First-principles data

| formula | symmetry | theory | result |
|---|---|---|---|
| BaCa10Mg2 | Fmmm | r2SCAN | mean Bader atomic volume of barium 41.8 Å^3; mean Bader atomic volume of calcium 33.7 Å^3; mean Bader atomic volume of magnesium 66.2 Å^3 |
| CsSrNbO4 | P21/m | r2SCAN | mean Bader atomic volume of cesium 38.5 Å^3; mean Bader atomic volume of strontium 18.3 Å^3; mean Bader atomic volume of niobium 11.7 Å^3; mean Bader atomic volume of oxygen 19.8 Å^3 |
| Hf2Co2Pt2ZnAl | P-4m2 | r2SCAN | mean Bader atomic volume of hafnium 12.4 Å^3; mean Bader atomic volume of cobalt 14.5 Å^3; mean Bader atomic volume of platinum 24.2 Å^3; mean Bader atomic volume of zinc 12.4 Å^3; mean Bader atomic volume of aluminum 7.2 Å^3 |
| AcAg2NaCl6 | R3 | r2SCAN+rVV10 | mean Bader atomic volume of sodium 9.2 Å^3; mean Bader atomic volume of silver 19.6 Å^3; mean Bader atomic volume of actinium 24.8 Å^3; mean Bader atomic volume of chlorine 31.7 Å^3 |
| ScYN2 | R-3m | r2SCAN | mean Bader atomic volume of yttrium 12.4 Å^3; mean Bader atomic volume of scandium 9.1 Å^3; mean Bader atomic volume of nitrogen 15.2 Å^3 |
| C8H7FO2 | P2_1/c | r2SCAN+rVV10 | mean Bader atomic volume of carbon 9.5 Å^3; mean Bader atomic volume of hydrogen 5.4 Å^3; mean Bader atomic volume of oxygen 17.6 Å^3; mean Bader atomic volume of fluorine 16.1 Å^3 |
| Ga2Pd9Sc | P4/mmm | r2SCAN | mean Bader atomic volume of scandium 9.8 Å^3; mean Bader atomic volume of palladium 16.2 Å^3; mean Bader atomic volume of gallium 12.0 Å^3 |
| Rh9Cr2W | R3m | r2SCAN | mean Bader atomic volume of tungsten 12.9 Å^3; mean Bader atomic volume of chromium 9.7 Å^3; mean Bader atomic volume of rhodium 14.7 Å^3 |
| sodium sulphate-V | - | r2SCAN | mean Bader atomic volume of sodium 8.6 Å^3; mean Bader atomic volume of sulfur 3.4 Å^3; mean Bader atomic volume of oxygen 16.6 Å^3 |
| Pt5CuZn6 | Cmmm | r2SCAN | mean Bader atomic volume of platinum 18.5 Å^3; mean Bader atomic volume of copper 12.1 Å^3; mean Bader atomic volume of zinc 10.5 Å^3 |
| AcAsO3 | P2_1/m | r2SCAN | mean Bader atomic volume of actinium 21.1 Å^3; mean Bader atomic volume of arsenic 13.4 Å^3; mean Bader atomic volume of oxygen 14.0 Å^3 |
| Ca8Ir2Ga | C2/m | r2SCAN | mean Bader atomic volume of calcium 18.4 Å^3; mean Bader atomic volume of iridium 56.8 Å^3; mean Bader atomic volume of gallium 61.8 Å^3 |
| NbZnF6 | P312 | r2SCAN | mean Bader atomic volume of zinc 8.6 Å^3; mean Bader atomic volume of niobium 10.4 Å^3; mean Bader atomic volume of fluorine 14.1 Å^3 |
| CsUI6 | R-3 | r2SCAN+U | mean Bader atomic volume of cesium 44.2 Å^3; mean Bader atomic volume of uranium 20.7 Å^3; mean Bader atomic volume of iodine 52.5 Å^3 |
| vanadium arsenide | P-6m2 | r2SCAN | mean Bader atomic volume of vanadium 10.8 Å^3; mean Bader atomic volume of arsenic 19.2 Å^3 |
| Zr8ON2 | C2/m | r2SCAN | mean Bader atomic volume of zirconium 19.7 Å^3; mean Bader atomic volume of oxygen 10.3 Å^3; mean Bader atomic volume of nitrogen 12.7 Å^3 |
| Rh4MgSc5 | P4/mmm | r2SCAN | mean Bader atomic volume of scandium 11.3 Å^3; mean Bader atomic volume of magnesium 21.7 Å^3; mean Bader atomic volume of rhodium 25.1 Å^3 |
| InIrLa2 | Cmcm | r2SCAN | mean Bader atomic volume of lanthanum 24.7 Å^3; mean Bader atomic volume of iridium 31.8 Å^3; mean Bader atomic volume of indium 35.0 Å^3 |
| Ru2LaSb2 | I4/mmm | r2SCAN | mean Bader atomic volume of lanthanum 23.0 Å^3; mean Bader atomic volume of ruthenium 20.3 Å^3; mean Bader atomic volume of antimony 23.3 Å^3 |
| Cr2Sc2C3 | C2/m | r2SCAN | mean Bader atomic volume of scandium 10.2 Å^3; mean Bader atomic volume of chromium 10.7 Å^3; mean Bader atomic volume of carbon 13.4 Å^3 |
| AuAg6Pt2 | C2/m | r2SCAN | mean Bader atomic volume of platinum 19.1 Å^3; mean Bader atomic volume of silver 15.7 Å^3; mean Bader atomic volume of gold 18.1 Å^3 |
| Am6TeO12 | R-3 | r2SCAN | mean Bader atomic volume of americium 17.9 Å^3; mean Bader atomic volume of tellurium 9.1 Å^3; mean Bader atomic volume of oxygen 13.8 Å^3 |
| Sr2ThS4 | Pbam | r2SCAN+rVV10 | mean Bader atomic volume of strontium 19.3 Å^3; mean Bader atomic volume of thorium 20.9 Å^3; mean Bader atomic volume of sulfur 33.2 Å^3 |
| In2Ba3O4S2 | I4/mmm | r2SCAN | mean Bader atomic volume of barium 23.8 Å^3; mean Bader atomic volume of indium 14.6 Å^3; mean Bader atomic volume of oxygen 15.1 Å^3; mean Bader atomic volume of sulfur 30.2 Å^3 |
| ScLaS2 | R-3m | r2SCAN | mean Bader atomic volume of lanthanum 22.6 Å^3; mean Bader atomic volume of scandium 10.9 Å^3; mean Bader atomic volume of sulfur 25.8 Å^3 |
| ZnAuMgSc | F-43m | r2SCAN | mean Bader atomic volume of scandium 11.3 Å^3; mean Bader atomic volume of magnesium 6.0 Å^3; mean Bader atomic volume of gold 31.9 Å^3; mean Bader atomic volume of zinc 22.2 Å^3 |
| PdCs2Se8 | I4_1/acd | r2SCAN+rVV10 | mean Bader atomic volume of cesium 39.1 Å^3; mean Bader atomic volume of palladium 24.4 Å^3; mean Bader atomic volume of selenium 31.4 Å^3 |
| KTaCl6 | C2/c | r2SCAN+rVV10 | mean Bader atomic volume of potassium 22.5 Å^3; mean Bader atomic volume of tantalum 10.7 Å^3; mean Bader atomic volume of chlorine 29.1 Å^3 |
| Mn5Li6SbO12 | C2 | r2SCAN+U | mean Bader atomic volume of lithium 3.2 Å^3; mean Bader atomic volume of manganese 8.8 Å^3; mean Bader atomic volume of antimony 8.9 Å^3; mean Bader atomic volume of oxygen 14.9 Å^3 |
| C14H10N4 | P21/c | r2SCAN+rVV10 | mean Bader atomic volume of carbon 9.4 Å^3; mean Bader atomic volume of hydrogen 5.4 Å^3; mean Bader atomic volume of nitrogen 21.6 Å^3 |
| VSbSe | C2/m | r2SCAN+rVV10 | mean Bader atomic volume of vanadium 11.0 Å^3; mean Bader atomic volume of antimony 31.5 Å^3; mean Bader atomic volume of selenium 28.0 Å^3 |
| SnNiCoHf | F-43m | r2SCAN | mean Bader atomic volume of hafnium 13.4 Å^3; mean Bader atomic volume of cobalt 14.5 Å^3; mean Bader atomic volume of nickel 14.4 Å^3; mean Bader atomic volume of tin 18.6 Å^3 |